DFT results

r2SCAN+rVV10 gives the etch step (*O)2(*S)SiF + HF(g) + NH3(g) → (*O)(*S)SiF2 + *OH + NH3(g) (HF breaking the Si-O back bond, with NH3 as the proton's relay; S in place of one of the site's O neighbours) on α-cristobalite SiO2(101) with 4.9 single silanols per nm² (1.63 nm² cell) (remark: the saddle covers only a later part of the step) a lower limit of the imaginary vibrational frequency at the transition state of 70 cm⁻¹.
PBEsol gives Hf0.5Zr0.5O2 in the tetragonal P42/nmc structure with Ga replacing 6.25% of the cations and F replacing 3.12% of the anions (stress-free, Hf15Zr15Ga2O62F2 SQS supercell, one configuration) (remark: not checked against measurements) a shortest edge length of the pseudo-cubic unit cell of 5.061 Å, an intermediate edge length of the pseudocubic cell of 5.063 Å and a pseudocubic long-axis length of 5.190 Å.
CCSD(T)//ωB97X-D3(BJ) gives the gas-phase dissociative electron attachment e⁻ + InOF → InO + F⁻ (remark: not checked against measurements) a reaction threshold energy from thermochemistry at 0 K of 0.77 eV.
transition-state theory with Eckart tunneling on r2SCAN-D4//ωB97X-D3(BJ) gives the metathesis reaction SiH(CH3)3 + Si2H6 → SiH2(CH3)2 + CH3SiH2SiH3 in the gas phase (remark: not checked against measurements) a log₁₀ of the second-order rate constant (cm³ molecule⁻¹ s⁻¹) in the infinite-pressure limit at 100 °C of -54.3, a log₁₀ of the second-order rate constant (cm³ molecule⁻¹ s⁻¹) in the infinite-pressure limit at 200 °C of -46.0, a log₁₀ of the second-order rate constant (cm³ molecule⁻¹ s⁻¹) in the infinite-pressure limit at 300 °C of -40.5 and a log₁₀ of the second-order rate constant (cm³ molecule⁻¹ s⁻¹) in the infinite-pressure limit at 400 °C of -36.7.
r2SCAN+rVV10 gives a regular In-O bond near the interface of amorphous Al2O3 on amorphous InGaZnO4 (2.0 Å into the amorphous InGaZnO4 from interface 1, total charge 0, reaction: In-O + H2 → In-H + H-O) (remark: one path at one site in one model; the bonds that change differ from those named; not checked against measurements) an energy of the reaction-path starting point relative to the neutral site and H2 at infinite separation of 0.10 eV, an E_TS relative to neutral site + H2(g) of 0.83 eV and an E_FS − E(site⁰) − E(H2, gas) of -0.47 eV.
PBEsol on r2SCAN+rVV10 geometries predicts that a free-standing (0001) film of 8 cation layers cut from layered hexagonal (P63/mmc) ZnO (orientation given in the axes of a 3.4 × 3.4 × 4.4 Å cell, both faces clean) (remark: not checked against measurements) has a γ_surf (mean of both faces) of 0.5 J m⁻², a total energy minus that of bulk wurtzite (B4, P63mc) of 196.0 meV per cation, an energy of the crystal that it was cut from relative to the bulk wurtzite (P63mc) phase of 122.7 meV per cation and a size of the vacuum-level shift from one face to the other of 0.01 eV.
PBE0-D3(BJ) predicts that gaseous Ti(NMe2)3(NSi2H6) (NSi2H6: disilylamido) has a d_min(Ti-N), central atom to ligand of 1.885 Å, a longest center-to-ligand Ti-N distance of 1.939 Å, an IAO charge on the central Ti of 1.34 e and a Bader charge of the central Ti atom of 2.12 e.
HSE06 on r2SCAN geometries gives an In atom (bonded to 6 O; 3.91 Å from the defect) at interstitial H (charge -1; as a hydroxyl; nearest metals Zn at 2.5 Å, In at 2.6 Å, In at 2.7 Å, In at 3.4 Å and In at 3.6 Å) in amorphous mixed oxide of indium, gallium and zinc in the atomic proportions 10:1:1 (remark: such values missed their lab check, which had only other elements; a learned potential made the glass; it may ionize in a larger cell; metals trap two of the electrons, and in HSE06 such forms are almost never as stable as charge +1; includes a lasting rearrangement of the glass) a ¹¹⁵In NQCC (C_Q) of -252 MHz.
ωB97M-V/SMD//B3LYP-D4 predicts that the aqueous cleavage of the Si-C bond of Si(OH)3-CH3 (a cluster model of a low-k organosilicate) by two HF (3 further explicit waters, etchant at 1 mol/L, its parts already together, associative path) (remark: this method missed its lab check) has a ΔG(separated reactants → reactant complex) at 25 °C of 23.2 kJ mol⁻¹, a ΔG of TS1 for Si-F bond formation at 25 °C with respect to the separate reactants of 68.1 kJ mol⁻¹, a Gibbs free energy of the intermediate (adduct) relative to the separated reactants at 25 °C of 61.3 kJ mol⁻¹, a G_rel of TS2 (Si–C scission + 2 H transfers, 25 °C, zero at isolated reactants) of 167.6 kJ mol⁻¹ and a Gibbs free energy change from the separated reactants to the product complex at 25 °C of -88.7 kJ mol⁻¹.
rev-vdW-DF2 gives CH3NH on CsCl-type RuSi(110) terminated by both Ru and Si (remark: this method missed its lab check) a formation energy referenced to gas-phase CH4, NH3 and H2 of 0.54 eV.
HSE06 predicts that C on B's site beside C on N's site in free-standing monolayer h-BN (remark: the electrons may not be bound; such values missed their lab check) has a (0/-1) acceptor level above the valence band of 6.01 eV and a CTL (0/-1) w.r.t. vacuum of -0.56 eV.
scalar-relativistic ωB97M-V gives a pair of neutral Ca and Tl atoms in vacuum (lowest-energy spin-unrestricted solution found) (remark: unlike r2SCAN's) a net number of unpaired electrons at 1.4 Å of 1 and a net number of unpaired electrons at 2.6 Å of 1.
r2SCAN+rVV10 predicts that the reaction H2O(g) → OH* + H* (dissociative adsorption) at two top atoms that surface each other across a trough (bare Si and bare Si) on otherwise H-covered Si(110) (1.25 nm² cell) has a product-state bond length of the newly formed O–Si bond of 1.67 Å and a product-state bond length of the newly formed H–Si bond of 1.49 Å.
HSE06 predicts that interstitial O in amorphous In-Ga-Zn oxide (In:Ga:Zn = 1:1:2) (at a site where it rests at charge 0 as a peroxide ion, with O bonded to In at 2.17 Å, Zn at 2.25 Å, In at 2.31 Å, and O bonded to Zn at 1.95 Å, In at 2.12 Å, Fermi level at the conduction band minimum, against ½O2) (remark: a learned potential made the glass; not checked against measurements, and a related check on crystals missed; one site in one model) has an E_f (q = 0) of 1.06 eV and an E_f (q = -2) of -1.33 eV.
scalar-relativistic r2SCAN gives an isolated pair of neutral Fe and Se atoms (lowest electronic state found, positive if the Se end is positive) a μ(R = 1.2 Å) of -0.28 D, a μ(R = 1.3 Å) of -0.89 D, a μ(R = 1.4 Å) of -1.51 D, a μ(R = 1.5 Å) of -2.01 D, a μ(R = 1.6 Å) of -2.46 D and a μ(R = 1.8 Å) of -3.36 D.
r2SCAN with semicore states predicts that an O atom (bonded to 1 Ga and 2 Zn at 1.79 to 1.95 Å) in InGaZnO4 quenched into the amorphous state at 270 K ps⁻¹ (quenched, defect-free, sample ID 7) (remark: such values missed their lab check; a learned potential made the glass) has a C_Q (e²qQ/h) of ¹⁷O of 5.19 MHz.
rev-vdW-DF2//r2SCAN+rVV10 predicts that benzaldehyde adsorbed on bare Ru(0001) surface (1.01 nm² supercell) (remark: this method missed its lab check on desorption) has a non-dissociative adsorption energy (negative if bound) of -3.34 eV.
optB88-vdW//rev-vdW-DF2 predicts that SiHI2* dissociation to SiHI* + I* over Si-terminated TiSi(210) (lattice constants b < c < a) (remark: the same calculation in rev-vdW-DF2 missed its lab check; a bond is so stretched that an adsorbate may be little more than its pieces; the path may not begin at the reactant's pose) has a forward activation barrier from the adsorbed reactant of 0.12 eV.
RPA@PBEsol//r2SCAN+rVV10 gives adsorption structure of SiH2Cl2 on unterminated cubic TaN(100), distorted (coverage 0.65 × 10¹⁴ cm⁻², molecular state) (remark: not checked against measurements; the program warned about an electronic state; the thin slab distorts; the surface is metastable, as it has a lower form; at best metastable, as a reacted form is lower in r2SCAN+rVV10) an E_ads (negative for stable adsorption) of -2.22 eV.
r²SCAN gives Al2O3 (space group R-3c) (corundum-type structure, in tension along [2-1-13], other stresses relaxed) a true axial stress σ_t under 10.6% tensile strain of 26.6 GPa, a true axial stress σ_t under 11.2% tensile strain of 25.9 GPa and a true axial stress σ_t under 12.5% tensile strain of 23.2 GPa.
RPBE on r2SCAN geometries predicts that Co diffusion by exchange with a vacancy in RuTi (space group Pm-3m, #221) (on the Ti sublattice, in a pair with one Ti vacancy) (remark: not checked against measurements) has an impurity–vacancy binding energy (positive if attractive) of -0.15 eV.
ωB97X-D3(BJ) gives gaseous nPrOH⁺ (doublet, cation of: 1-propanol) a shortest C–H bond of 1.089 Å, a largest carbon–hydrogen bond length of 1.103 Å, a shortest bond distance r(C–C) of 1.482 Å, a bond length r_max(C–C) of 1.849 Å, a C–O bond length of 1.317 Å and an O–H bond length of 0.973 Å.
HSE06 gives polar orthorhombic (Pca21) ZrO2 with Y on 12.5% of the cation sites and compensating vacancies on 3.12% of the O sites, with the dopants filling adjacent cation planes in turn, normal to the polar phase's c axis (stress-free, Zr28Y4O62 cell, single domain, axis 1 the long one and 3 along the polarization as counted from fluorite) (remark: not checked against measurements; the polar phase is strongly distorted) an elastic stiffness C11 of 312 GPa, an elastic stiffness C22 of 409 GPa, an elastic stiffness C33 of 404 GPa, an elastic stiffness C23 of 130 GPa, an elastic stiffness C13 of 89 GPa and an elastic stiffness C12 of 117 GPa.
PBEsol ΔSCF on r2SCAN geometries predicts that the C-H pair (C_O–H_i) in monoclinic ZrO2 (space group P21/c, #14) (charge +1, on the O site with 3 Zr at 2.05 to 2.16 Å, atom: O with 1 C at 1.50 Å and 3 Zr at 2.18 to 2.23 Å, 1.5 Å from the defect) (remark: such values missed their lab check) has an O 1s core-level shift relative to the same site in the perfect crystal of 1.89 eV and an O 1s core-level binding energy shift relative to the average over O sites in the perfect crystal of 1.67 eV.